Relaxed structures from a DFT study of interstitial H near the interface of orthorhombic HfO2(100) on amorphous Al2O3

They can include metastable forms and reference structures, such as a clean host or a free molecule. Learned potentials proposed many of the starting structures, and made any amorphous part.

A periodic cell (Al54HHf50O181, charge -1), relaxed in r2SCAN:
286
Lattice="11.2608 0 0 0.0512 11.2991 0 0 0 24.4026" pbc="T T T"
O 7.09 3.965 0.042
O 6.177 1.593 0.087
O 1.383 3.42 0.136
O 3.614 8.162 0.108
O 7.474 8.693 0.127
O 4.501 10.738 0.094
O 4.667 4.473 0.225
O 8.59 6.114 0.151
O 10.058 10.059 0.362
O 8.926 2.18 0.461
O 11.088 6.468 0.517
O 1.829 10.972 0.527
Hf 6.409 11.069 0.949
Hf 1.902 1.687 1.121
Hf 8.829 4.255 1.135
Hf 4.136 6.381 1.054
Hf 11.065 8.34 1.218
Hf 1.073 5.077 1.41
Hf 9.846 0.633 1.543
Hf 5.524 3.038 1.457
Hf 7.528 7.205 1.509
Hf 3.259 9.705 1.465
O 3.767 1.806 1.805
O 10.609 4.012 2.043
O 8.159 10.906 1.96
O 1.556 8.547 2.052
O 5.916 6.141 2.214
O 9.438 7.91 2.405
O 0.443 1.151 2.479
O 7.31 3.404 2.542
O 2.813 5.628 2.51
O 5.106 10.178 2.457
O 6.052 1.208 2.673
O 1.641 3.385 2.743
O 3.877 7.963 2.703
O 8.355 5.65 2.769
O 10.57 10.234 2.813
O 0.406 6.348 3.113
O 7.109 8.509 3.12
O 2.67 10.871 3.14
O 9.378 1.755 3.207
O 4.887 3.919 3.224
Hf 4.348 0.641 3.713
Hf 8.804 9.643 3.701
Hf 11.12 2.893 3.758
Hf 6.595 5.107 3.849
Hf 2.131 7.4 3.769
Hf 7.537 1.833 4.073
Hf 3.072 4.071 4.106
Hf 9.858 6.351 4.075
Hf 5.334 8.621 4.084
Hf 0.823 10.863 4.092
O 3.152 1.999 4.615
O 9.954 4.305 4.636
O 0.948 8.818 4.617
O 7.682 11.068 4.612
O 5.445 6.567 4.681
O 0.15 1.298 5.107
O 2.409 5.816 5.108
O 9.182 8.092 5.072
O 4.677 10.365 5.099
O 6.904 3.532 5.173
O 5.757 1.304 5.33
O 3.563 8.071 5.32
O 1.288 3.555 5.356
O 8.072 5.814 5.355
O 10.313 10.345 5.36
O 8.794 2.025 5.813
O 4.3 4.259 5.84
O 11.058 6.545 5.809
O 6.578 8.826 5.814
O 2.058 11.041 5.853
Hf 1.921 1.807 6.378
Hf 8.718 4.072 6.395
Hf 4.225 6.33 6.388
Hf 10.97 8.625 6.373
Hf 6.465 10.887 6.403
Hf 9.942 0.61 6.711
Hf 0.972 5.143 6.714
Hf 7.733 7.41 6.703
Hf 3.264 9.624 6.695
Hf 5.488 2.848 6.755
O 6.072 6.229 7.225
O 1.544 8.43 7.196
O 3.715 1.678 7.321
O 10.545 3.964 7.282
O 8.293 10.762 7.271
O 0.454 1.142 7.713
O 7.256 3.407 7.736
O 2.745 5.654 7.691
O 9.524 7.925 7.734
O 5.055 10.159 7.781
O 3.928 7.892 7.937
O 10.678 10.178 7.949
O 6.101 1.148 7.974
O 1.666 3.384 7.983
O 8.43 5.645 7.964
O 4.918 4.027 8.435
O 9.374 1.748 8.46
O 0.395 6.243 8.455
O 7.174 8.464 8.457
O 2.702 10.476 8.486
Hf 2.117 7.415 8.948
Hf 4.128 0.544 9.037
Hf 11.112 2.822 8.995
Hf 6.608 5.158 8.992
Hf 8.905 9.682 9.016
Hf 3.135 4.069 9.324
Hf 9.84 6.373 9.32
Hf 7.551 1.808 9.374
Hf 5.373 8.576 9.371
Hf 0.903 10.88 9.367
O 5.354 6.529 9.813
O 0.928 8.754 9.894
O 7.734 11.06 9.92
O 10.096 4.346 10.009
O 3.637 2.214 10.15
O 2.418 5.768 10.213
O 6.958 3.575 10.305
O 11.257 1.258 10.408
O 9.223 8.101 10.383
O 8.042 5.831 10.533
O 4.677 10.329 10.54
O 1.355 3.455 10.551
O 3.49 8.063 10.61
O 10.284 10.387 10.567
O 5.872 1.258 10.655
O 6.678 8.83 11.023
O 11.035 6.632 11.13
O 8.784 2.03 11.165
Hf 1.926 1.581 11.278
O 4.368 4.356 11.257
O 1.994 10.798 11.312
Hf 8.59 4.093 11.634
Hf 4.048 6.301 11.617
Hf 10.994 8.735 11.587
Hf 6.544 10.809 11.644
Hf 0.759 5.058 11.674
Hf 7.814 7.364 11.934
Hf 5.266 2.675 11.979
Hf 10.041 0.666 12.105
Hf 3.354 9.51 12.072
O 5.865 6.784 12.342
O 10.512 4.125 12.636
O 8.381 10.61 12.646
O 3.421 1.927 12.668
O 2.254 5.776 12.735
O 1.439 8.45 12.791
O 0.433 1.646 12.89
O 7.01 3.374 12.88
O 6.052 0.892 13.144
O 8.309 5.65 13.094
O 9.616 8.022 13.073
O 10.996 10.285 13.085
O 5.157 9.724 13.255
O 3.747 7.626 13.366
O 9.367 2.025 13.856
Al 10.948 2.954 13.944
Al 5.561 7.769 13.869
O 7.342 8.181 13.852
O 2.809 10.408 13.912
Al 2.056 7.074 14.03
Al 8.646 9.457 14.012
Al 2.925 2.753 14.132
Al 1.124 9.801 14.127
Al 7.808 2.715 14.287
O 1.421 3.64 14.302
O 4.371 3.686 14.253
H 2.692 0.589 14.503
O 0.292 6.342 14.517
Al 6.365 0.291 14.745
Al 7.586 5.704 14.703
Al 10.062 7.252 14.677
O 5.847 6.056 14.784
Al 4.183 9.896 14.975
O 2.58 1.347 15.153
Al 4.417 5.118 15.198
O 7.754 10.493 15.216
O 1.644 8.382 15.273
O 6.95 1.759 15.447
O 7.932 4.103 15.403
O 2.738 5.827 15.38
O 9.953 8.938 15.369
Al 0.917 4.938 15.457
O 5.105 8.433 15.504
O 10.66 3.918 15.591
O 0.678 10.837 15.574
O 8.831 6.524 15.73
O 5.076 11.226 15.786
Al 1.793 0.512 16.516
Al 10.897 9.849 16.549
O 3.071 10.115 16.541
Al 9.235 4.011 16.619
Al 2.199 8.643 16.924
Al 8.135 10.26 16.916
O 4.398 4.843 16.963
Al 6.026 8.092 16.982
Al 7.285 1.963 17.133
O 9.034 2.316 17.216
O 1.166 5.196 17.254
O 7.768 8.594 17.302
Al 2.911 5.688 17.448
O 6.573 6.429 17.424
O 9.746 10.848 17.411
Al 4.393 11.021 17.485
O 0.566 1.275 17.627
Al 8.481 6.858 17.64
O 7.236 0.283 17.742
O 2.935 0.85 17.846
O 3.093 7.412 17.754
O 0.7 9.151 17.789
O 6.403 3.174 17.895
Al 5.902 4.817 17.895
O 5.254 9.394 17.871
O 8.878 5.063 17.992
Al 10.137 1.214 18.068
O 10.266 7.135 18.23
Al 0.203 5.847 18.59
O 5.047 0.215 19.066
Al 1.692 1.153 19.125
O 3.108 5.384 19.287
Al 11.29 8.328 19.286
Al 6.91 0.092 19.478
O 1.201 7.001 19.474
Al 4.967 9.272 19.584
O 10.161 2.09 19.662
O 1.654 2.894 19.677
O 5.839 4.939 19.66
O 7.931 6.821 19.706
Al 3.046 7.263 19.748
O 10.778 4.737 19.764
O 4.96 7.515 19.842
O 3.186 9.223 19.813
Al 8.974 5.146 19.941
O 0.552 11.19 19.934
O 8.714 0.161 20.07
O 9.779 8.898 20.113
Al 3.041 3.911 20.208
O 6.762 1.63 20.343
O 4.427 2.851 20.297
O 8.094 3.686 20.299
Al 6.256 6.475 20.317
O 6.439 9.945 20.34
Al 0.058 3.193 20.362
O 2.756 0.606 20.5
Al 4.451 1.104 20.452
Al 6.252 3.381 20.459
Al 8.569 1.962 20.594
Al 10.233 10.581 20.642
Al 2.04 10.26 20.732
O 0.809 8.95 20.952
Al 8.859 7.698 21.124
O 9.262 5.995 21.554
O 3.015 7.184 21.78
O 2.51 4.302 21.904
O 5.002 0.307 21.958
O 7.714 8.701 22.05
O 0.214 2.749 22.068
O 6.369 6.252 22.054
Al 6.33 10.262 22.091
O 6.203 3.508 22.268
O 8.718 2.066 22.362
O 0.464 6.344 22.416
Al 0.283 8.105 22.391
O 2.767 10.103 22.403
O 10.295 10.571 22.392
O 5.273 8.884 22.538
Al 2.125 5.903 22.626
Al 3.572 8.552 22.792
Al 1.786 2.987 22.878
O 9.836 7.99 22.882
Al 3.65 0.164 23.109
Al 6.554 7.767 23.106
Al 10.018 6.003 23.279
O 2.738 1.624 23.38
Al 7.282 2.481 23.383
Al 10.15 2.476 23.389
Al 6.017 4.968 23.385
Al 8.823 9.575 23.399
O 7.426 10.866 23.376
O 10 4.226 23.751
O 0.837 8.917 23.815
Al 0.288 10.668 23.796
O 11.126 1.129 24.214
O 2.423 5.842 24.35
O 5.889 6.669 24.314

A periodic cell (Al54HHf50O181, net moment 1 μB), relaxed in r2SCAN:
286
Lattice="11.2608 0 0 0.0512 11.2991 0 0 0 24.4026" pbc="T T T"
O 7.087 3.949 0.029
O 6.173 1.585 0.087
O 3.609 8.154 0.108
O 7.467 8.692 0.129
O 4.494 10.735 0.092
O 1.383 3.408 0.156
O 4.667 4.467 0.231
O 8.584 6.105 0.155
O 10.051 10.054 0.368
O 8.957 2.179 0.503
O 11.086 6.46 0.528
O 1.821 10.958 0.533
Hf 6.407 11.053 0.935
Hf 1.899 1.667 1.122
Hf 8.825 4.241 1.133
Hf 4.127 6.371 1.05
Hf 11.059 8.335 1.212
Hf 1.067 5.066 1.412
Hf 9.843 0.622 1.545
Hf 5.519 3.027 1.454
Hf 7.518 7.194 1.5
Hf 3.25 9.696 1.458
O 3.764 1.798 1.814
O 8.152 10.894 1.967
O 10.598 4.023 2.07
O 1.544 8.543 2.063
O 5.904 6.138 2.219
O 9.428 7.899 2.401
O 0.435 1.141 2.485
O 7.3 3.398 2.545
O 2.807 5.619 2.516
O 5.098 10.168 2.455
O 6.051 1.198 2.677
O 3.864 7.955 2.713
O 1.633 3.378 2.76
O 8.342 5.643 2.776
O 10.563 10.216 2.829
O 0.404 6.343 3.128
O 7.096 8.498 3.121
O 2.662 10.867 3.14
O 9.377 1.744 3.227
O 4.883 3.909 3.233
Hf 4.341 0.632 3.704
Hf 8.791 9.62 3.685
Hf 11.113 2.881 3.762
Hf 6.581 5.103 3.844
Hf 2.121 7.394 3.77
Hf 7.531 1.828 4.064
Hf 3.065 4.064 4.102
Hf 9.852 6.335 4.063
Hf 5.318 8.614 4.077
Hf 0.816 10.85 4.09
O 3.159 1.995 4.616
O 0.946 8.805 4.641
O 7.692 11.053 4.617
O 9.957 4.299 4.658
O 5.427 6.564 4.692
O 0.147 1.284 5.114
O 2.406 5.81 5.119
O 9.181 8.074 5.07
O 4.673 10.357 5.098
O 6.907 3.527 5.178
O 5.773 1.293 5.338
O 1.299 3.534 5.378
O 8.058 5.804 5.357
O 3.543 8.085 5.351
O 10.32 10.327 5.396
O 8.784 2.013 5.833
O 4.307 4.268 5.85
O 11.063 6.537 5.82
O 6.58 8.812 5.811
O 2.067 11.039 5.839
Hf 1.94 1.78 6.381
Hf 8.707 4.067 6.393
Hf 4.208 6.335 6.386
Hf 10.961 8.594 6.373
Hf 6.483 10.857 6.363
Hf 9.936 0.606 6.705
Hf 5.474 2.854 6.732
Hf 0.961 5.118 6.712
Hf 7.736 7.385 6.697
Hf 3.248 9.65 6.72
O 6.049 6.215 7.248
O 3.765 1.681 7.276
O 10.53 3.946 7.286
O 1.525 8.524 7.276
O 8.28 10.754 7.291
O 0.464 1.102 7.716
O 2.738 5.629 7.702
O 9.504 7.912 7.74
O 7.248 3.393 7.767
O 5.045 10.155 7.761
O 6.132 1.129 7.996
O 1.61 3.36 8.02
O 8.42 5.636 7.962
O 3.892 7.905 7.963
O 10.613 10.145 7.99
O 9.373 1.732 8.481
O 4.893 3.94 8.487
O 0.391 6.238 8.451
O 7.163 8.459 8.452
O 2.693 10.735 8.493
Hf 4.378 0.562 9.007
Hf 11.066 2.842 9.017
Hf 6.599 5.127 8.993
Hf 2.12 7.351 8.981
Hf 8.825 9.668 9.047
Hf 3.085 3.994 9.345
Hf 9.848 6.359 9.33
Hf 0.824 10.76 9.273
Hf 7.571 1.835 9.406
Hf 5.372 8.529 9.37
O 5.338 6.488 9.81
O 3.173 1.934 9.899
O 0.914 8.74 9.885
O 7.683 11.107 9.949
O 10.011 4.321 9.971
O 2.419 5.717 10.226
O 0.177 1.19 10.278
O 6.933 3.566 10.376
O 9.261 8.083 10.388
O 4.736 10.277 10.441
O 8.019 5.85 10.514
O 3.5 8.039 10.627
O 10.261 10.382 10.592
O 5.707 1.326 10.662
O 1.297 3.454 10.689
O 6.733 8.845 11.001
O 8.831 2.019 11.155
O 4.32 4.237 11.2
O 11.056 6.573 11.18
O 2.031 10.849 11.161
Hf 1.863 1.54 11.474
Hf 8.602 4.148 11.63
Hf 4.08 6.273 11.601
Hf 11.017 8.71 11.618
Hf 6.478 10.813 11.667
Hf 0.804 5.026 11.879
Hf 7.849 7.385 11.936
Hf 9.967 0.606 12.137
Hf 5.37 2.772 12.136
Hf 3.39 9.538 12.084
O 5.886 6.78 12.325
H 3.965 0.278 12.384
O 10.407 4.073 12.633
O 3.408 2.013 12.69
O 2.363 5.896 12.712
O 8.383 10.632 12.656
O 1.486 8.504 12.763
O 0.411 1.615 12.9
O 7.108 3.399 12.952
O 8.323 5.685 13.073
O 9.651 8.058 13.091
O 11.044 10.309 13.086
O 6.103 0.942 13.163
O 5.232 9.745 13.184
O 3.804 7.692 13.39
O 7.376 8.206 13.821
O 9.402 1.926 13.899
Al 10.938 2.94 13.927
O 1.369 3.857 13.876
Al 5.613 7.77 13.865
O 2.853 10.394 13.893
Al 2.106 7.14 14.015
Al 8.651 9.479 14.039
Al 2.899 2.9 14.144
O 4.426 3.786 14.094
Al 1.175 9.878 14.165
Al 7.903 2.711 14.344
O 0.319 6.336 14.422
Al 7.671 5.719 14.716
Al 10.149 7.327 14.702
Al 6.372 0.337 14.789
O 5.924 6.061 14.777
Al 4.2 9.906 14.993
Al 4.475 5.147 15.171
O 7.758 10.523 15.224
O 2.759 5.796 15.33
O 1.575 8.392 15.268
O 8.074 4.122 15.403
Al 0.973 4.939 15.374
O 10.005 9.021 15.368
O 6.952 1.817 15.471
O 2.356 2.089 15.506
O 5.234 8.477 15.471
O 10.778 3.836 15.567
O 0.763 10.95 15.602
O 8.905 6.573 15.713
O 5.049 11.288 15.771
Al 1.658 0.905 16.477
O 3.216 9.924 16.507
Al 9.35 3.97 16.643
Al 10.97 9.934 16.561
O 4.433 4.854 16.924
Al 2.204 8.615 16.924
Al 8.172 10.268 16.922
Al 6.088 8.108 16.974
Al 7.289 1.983 17.163
O 1.162 5.219 17.197
O 9.038 2.315 17.26
O 7.826 8.595 17.292
Al 2.919 5.647 17.441
O 6.627 6.428 17.407
O 9.771 10.861 17.423
Al 4.333 10.977 17.463
Al 8.532 6.862 17.632
O 7.253 0.293 17.726
O 0.468 1.397 17.718
O 3.097 7.367 17.739
O 2.796 0.674 17.83
O 0.723 9.159 17.791
O 6.413 3.194 17.925
Al 5.915 4.838 17.892
O 5.33 9.394 17.889
O 8.963 5.062 17.973
Al 10.07 1.195 18.194
O 10.291 7.15 18.224
Al 0.216 5.847 18.568
O 5.03 0.265 19.009
Al 1.641 1.112 19.14
O 3.101 5.347 19.269
Al 0.042 8.329 19.28
Al 6.877 0.106 19.445
O 1.213 6.995 19.464
Al 4.98 9.233 19.578
O 10.147 2.123 19.749
O 1.66 2.864 19.71
O 5.82 4.946 19.655
O 7.949 6.801 19.704
Al 3.052 7.238 19.728
O 10.808 4.748 19.771
O 4.97 7.488 19.842
O 3.2 9.199 19.808
Al 8.999 5.139 19.943
O 0.524 11.166 19.94
O 8.735 0.184 19.994
O 9.782 8.887 20.118
Al 3.039 3.889 20.213
O 4.425 2.835 20.285
O 8.078 3.702 20.301
Al 6.274 6.462 20.322
O 6.419 9.973 20.337
Al 4.426 1.088 20.431
O 6.768 1.625 20.351
Al 0.076 3.209 20.392
Al 6.237 3.377 20.428
O 2.74 0.58 20.499
Al 8.557 1.98 20.617
Al 10.213 10.57 20.641
Al 2.044 10.232 20.725
O 0.816 8.931 20.957
Al 8.865 7.686 21.127
O 9.271 5.984 21.562
O 3.023 7.165 21.78
O 2.517 4.292 21.913
O 4.989 0.313 21.95
O 7.713 8.698 22.04
O 0.212 2.758 22.099
O 6.382 6.25 22.059
Al 6.313 10.27 22.086
O 6.17 3.514 22.25
O 8.694 2.065 22.389
O 0.465 6.332 22.427
Al 0.282 8.09 22.391
O 2.763 10.087 22.404
O 10.264 10.562 22.392
O 5.271 8.881 22.535
Al 2.128 5.892 22.627
Al 3.571 8.539 22.786
Al 1.788 2.983 22.892
O 9.833 7.98 22.891
Al 3.641 0.155 23.101
Al 6.552 7.767 23.101
Al 7.225 2.484 23.345
Al 10.017 5.995 23.282
O 2.731 1.613 23.395
Al 10.142 2.47 23.404
Al 6.013 4.969 23.379
Al 8.818 9.57 23.39
O 7.413 10.859 23.375
O 10 4.221 23.768
O 0.828 8.912 23.816
Al 0.275 10.659 23.79
O 11.124 1.114 24.214
O 5.884 6.667 24.316
O 2.419 5.83 24.355

A periodic cell (Al54HHf50O181, charge +1), relaxed in r2SCAN:
286
Lattice="11.2608 0 0 0.0512 11.2991 0 0 0 24.4026" pbc="T T T"
O 7.09 3.947 0.043
O 6.185 1.576 0.092
O 1.384 3.408 0.145
O 3.617 8.149 0.113
O 7.457 8.702 0.143
O 4.502 10.726 0.098
O 4.669 4.46 0.232
O 8.587 6.109 0.151
O 10.059 10.056 0.367
O 8.942 2.174 0.477
O 11.089 6.457 0.523
O 1.827 10.959 0.537
Hf 6.416 11.039 0.932
Hf 1.902 1.67 1.119
Hf 8.83 4.244 1.126
Hf 4.131 6.363 1.05
Hf 11.062 8.332 1.208
Hf 1.069 5.062 1.405
Hf 9.845 0.624 1.54
Hf 5.524 3.017 1.452
Hf 7.518 7.193 1.502
Hf 3.253 9.691 1.46
O 3.767 1.789 1.818
O 8.158 10.893 1.972
O 10.6 4.011 2.063
O 1.544 8.539 2.064
O 5.902 6.141 2.227
O 9.431 7.896 2.401
O 0.438 1.137 2.485
O 7.303 3.393 2.548
O 2.807 5.614 2.514
O 5.099 10.161 2.462
O 6.054 1.19 2.679
O 3.862 7.949 2.716
O 1.636 3.371 2.753
O 8.345 5.638 2.773
O 10.566 10.215 2.825
O 0.402 6.334 3.126
O 7.097 8.493 3.128
O 2.664 10.857 3.146
O 9.377 1.742 3.222
O 4.885 3.904 3.233
Hf 4.342 0.626 3.699
Hf 8.794 9.618 3.68
Hf 11.114 2.877 3.755
Hf 6.582 5.095 3.84
Hf 2.118 7.387 3.766
Hf 7.531 1.821 4.058
Hf 3.066 4.058 4.096
Hf 9.851 6.332 4.059
Hf 5.316 8.607 4.074
Hf 0.817 10.845 4.082
O 3.158 1.988 4.616
O 0.941 8.798 4.641
O 7.689 11.046 4.621
O 9.957 4.293 4.66
O 5.431 6.556 4.7
O 0.147 1.277 5.114
O 2.405 5.801 5.118
O 9.178 8.068 5.07
O 4.671 10.35 5.106
O 6.907 3.519 5.18
O 5.77 1.286 5.336
O 1.293 3.528 5.371
O 8.056 5.797 5.359
O 3.539 8.077 5.353
O 10.313 10.323 5.389
O 8.786 2.007 5.833
O 11.061 6.532 5.819
O 6.573 8.806 5.819
O 2.063 11.03 5.843
O 4.302 4.258 5.855
Hf 1.942 1.773 6.369
Hf 8.705 4.057 6.385
Hf 4.204 6.324 6.38
Hf 10.956 8.589 6.359
Hf 6.479 10.851 6.357
Hf 9.94 0.6 6.694
Hf 5.475 2.844 6.724
Hf 0.957 5.11 6.702
Hf 7.719 7.377 6.69
Hf 3.25 9.643 6.713
O 3.765 1.669 7.278
O 10.524 3.944 7.3
O 6.041 6.203 7.258
O 1.521 8.517 7.275
O 8.277 10.753 7.29
O 0.464 1.097 7.72
O 2.729 5.622 7.703
O 9.491 7.909 7.736
O 7.248 3.38 7.768
O 5.044 10.143 7.777
O 6.131 1.119 7.994
O 1.612 3.348 8.003
O 8.409 5.621 7.968
O 3.887 7.896 7.966
O 10.618 10.138 7.981
O 0.379 6.239 8.447
O 9.375 1.724 8.486
O 4.899 3.923 8.493
O 7.15 8.447 8.464
O 2.692 10.723 8.496
Hf 4.373 0.55 9
Hf 11.073 2.826 9.008
Hf 6.591 5.112 8.996
Hf 2.104 7.353 8.959
Hf 8.822 9.669 9.027
Hf 3.083 3.974 9.324
Hf 9.821 6.373 9.303
Hf 0.822 10.759 9.265
Hf 7.569 1.825 9.392
Hf 5.359 8.516 9.373
O 5.328 6.471 9.823
O 3.182 1.925 9.896
O 0.914 8.753 9.893
O 10.08 4.341 10.019
O 7.674 11.091 9.954
O 2.398 5.702 10.218
O 0.177 1.173 10.292
O 6.956 3.551 10.38
O 9.217 8.089 10.384
O 8.032 5.82 10.527
O 4.705 10.28 10.488
O 1.308 3.424 10.648
O 3.478 8.002 10.62
O 10.24 10.389 10.578
O 5.716 1.306 10.654
O 6.694 8.823 11.026
O 11.029 6.622 11.125
O 8.854 2.022 11.156
O 4.314 4.213 11.206
O 2.077 10.856 11.173
Hf 1.873 1.539 11.476
Hf 8.626 4.124 11.646
Hf 4.05 6.229 11.603
Hf 10.973 8.718 11.596
Hf 0.757 5.059 11.71
Hf 6.484 10.791 11.659
Hf 7.816 7.353 11.934
Hf 9.98 0.612 12.137
Hf 5.372 2.729 12.109
Hf 3.356 9.483 12.054
O 5.861 6.738 12.328
O 3.424 1.972 12.675
O 10.5 4.105 12.667
O 2.282 5.754 12.738
O 1.45 8.452 12.749
O 8.377 10.628 12.674
O 0.416 1.634 12.911
O 7.102 3.364 12.943
O 8.315 5.656 13.095
O 9.616 8.033 13.084
O 11.041 10.297 13.054
O 6.059 0.902 13.157
O 5.159 9.737 13.183
O 3.76 7.614 13.348
O 7.328 8.185 13.826
O 2.822 10.39 13.842
O 9.397 1.964 13.902
Al 5.561 7.746 13.859
Al 10.938 2.951 13.984
Al 2.072 7.072 14.018
Al 8.617 9.444 14.037
Al 1.159 9.824 14.118
Al 2.968 2.804 14.152
O 4.441 3.732 14.171
O 1.425 3.611 14.297
Al 7.884 2.721 14.361
O 0.309 6.33 14.486
Al 7.622 5.723 14.726
Al 10.104 7.282 14.697
Al 6.382 0.313 14.771
O 5.875 6.075 14.79
Al 4.159 9.919 14.941
Al 4.445 5.136 15.195
O 1.632 8.387 15.248
O 7.722 10.48 15.235
O 2.752 5.811 15.349
O 2.837 1.581 15.422
O 7.977 4.126 15.43
O 9.973 8.985 15.351
H 3.732 1.166 15.519
O 6.961 1.777 15.472
Al 0.937 4.938 15.459
O 5.138 8.486 15.468
O 0.716 10.901 15.541
O 10.678 3.913 15.603
O 8.859 6.561 15.728
O 4.962 0.015 15.756
Al 1.805 0.559 16.518
Al 10.927 9.903 16.529
O 3.094 10.094 16.493
Al 9.266 4.013 16.661
O 4.408 4.836 16.948
Al 2.206 8.636 16.907
Al 8.151 10.262 16.936
Al 6.039 8.094 16.962
Al 7.296 1.964 17.17
O 9.043 2.319 17.236
O 1.178 5.208 17.246
O 7.778 8.597 17.302
O 6.584 6.431 17.409
O 9.76 10.871 17.395
Al 2.925 5.681 17.466
Al 4.378 10.963 17.527
O 0.574 1.307 17.623
O 7.231 0.277 17.743
Al 8.494 6.873 17.668
O 3.115 7.409 17.726
O 0.714 9.172 17.761
O 2.911 0.74 17.902
O 6.403 3.182 17.895
Al 5.908 4.825 17.899
O 5.263 9.383 17.867
O 8.899 5.079 18.005
Al 10.152 1.22 18.097
O 10.284 7.152 18.223
Al 0.216 5.862 18.591
O 5.055 0.2 19.08
Al 1.68 1.142 19.153
O 3.119 5.383 19.287
Al 0.042 8.347 19.274
Al 6.922 0.091 19.487
O 1.223 7.022 19.452
Al 4.989 9.262 19.595
O 10.18 2.107 19.677
O 1.666 2.893 19.678
O 5.845 4.941 19.661
O 7.941 6.826 19.703
O 10.796 4.752 19.769
Al 3.06 7.267 19.755
O 4.971 7.509 19.84
O 3.204 9.226 19.808
O 0.55 11.183 19.922
O 8.737 0.172 20.044
Al 8.989 5.147 19.954
O 9.786 8.899 20.112
Al 3.054 3.906 20.212
O 6.779 1.631 20.341
O 4.438 2.843 20.287
O 8.101 3.691 20.3
Al 6.267 6.472 20.325
O 6.464 9.935 20.34
Al 0.077 3.21 20.375
O 2.75 0.61 20.534
Al 4.448 1.097 20.459
Al 6.259 3.378 20.456
Al 8.584 1.97 20.599
Al 10.239 10.58 20.645
Al 2.053 10.253 20.738
O 0.818 8.951 20.951
Al 8.868 7.701 21.127
O 9.264 5.997 21.56
O 3.02 7.179 21.777
O 2.521 4.295 21.907
O 5.014 0.299 21.959
O 0.225 2.751 22.077
O 6.374 6.245 22.06
O 7.721 8.695 22.061
Al 6.339 10.252 22.091
O 6.2 3.5 22.266
O 8.723 2.062 22.37
O 0.468 6.34 22.415
Al 0.29 8.101 22.388
O 2.773 10.092 22.41
O 10.296 10.567 22.394
O 5.277 8.876 22.536
Al 2.129 5.896 22.624
Al 3.577 8.543 22.795
Al 1.799 2.98 22.885
O 9.844 7.988 22.891
Al 3.658 0.157 23.107
Al 6.554 7.759 23.11
Al 10.022 6.001 23.279
O 2.747 1.616 23.397
Al 7.272 2.468 23.371
Al 10.159 2.471 23.393
Al 6.021 4.958 23.384
Al 8.83 9.572 23.398
O 7.434 10.863 23.376
O 10.006 4.223 23.76
O 0.841 8.911 23.818
Al 0.291 10.662 23.796
O 11.134 1.121 24.219
O 2.422 5.83 24.35
O 5.893 6.657 24.322
